First-principles data

According to r²SCAN+rVV10, the etch step Br2(g) → Br (on 1 Hf and 1 O) + Br (on 1 Hf) (Br2 breaking its Br-Br bond) on clean amorphous HfO2 surface (lateral cell area of 1.19 nm²) (remark: one patch of a glass that a learned potential made) has a Bader atomic charge of the reacting hafnium atom in the transition-state structure of 2.66 e and a Bader atomic charge of the reacting oxygen atom in the transition-state structure of -1.00 e.